diamond cubic Si (Fd-3m), Se on Si's site next to Se on Si's site, charge +2, atom: Se with 3 Si at 2.39 to 2.40 Å, part of the defect by HSE06 ΔSCF on r2SCAN geometries (remark: such values missed their lab check, which had only other elements; one k-point can split like atoms by about 0.3 eV; less sure, as charge may have moved towards the hole) → Se 3d BE shift referenced to the selenium-on-silicon defect with charge 0 0.49 eV
2H-tungsten diselenide, vacancy-Cl pair (V_Se–Cl_Se), 2H polytype, at the measured lattice, charge +1, atom: Se with 3 W at 2.52 to 2.53 Å and 1 Cl at 3.25 Å, 3.2 Å from the defect by r2SCAN ΔSCF (remark: such values missed their lab check, which had only other elements) → Se 3d core-level shift relative to the perfect crystal 0.48 eV, initial-state component of the selenium 3d XPS chemical shift, referenced to the defect-free host 0.50 eV, final-state relaxation contribution to the Se 3d BE shift from the perfect-lattice value -0.02 eV
amorphous HfO2 on monolayer WSe2, Se atom (bonded to 3 W at 2.50 to 2.55 Å; 3.1 Å from the defect's centre; 1.7 Å into the monolayer WSe2 from the interface) at a Se vacancy (charge -1; spin moment 1 μB; 1.6 Å into the monolayer WSe2 from the interface) in a stack by PBEsol ΔSCF on HSE06+D3(BJ) geometries (remark: atoms' shifts narrowly missed their lab check; one small model of the interface; the mean of any spin-split line) → core-level Se 3d binding-energy shift (relative to the mean line inside the monolayer WSe2 without the defect) -0.32 eV